Computed values

Ba$_{2}$Zn$_{2}$SiGe (P$\bar{6}$m2) | mBEEF (remark: doubtful: it includes the strain energy of another functional's geometry) | ΔE$_{f}$: -0.47 eV/atom
rubidium ruthenium bromide Rb$_{2}$RuBr$_{6}$ (Fm$\bar{3}$m) | OFR2 | ΔE$_{f}$: -1.24 eV/atom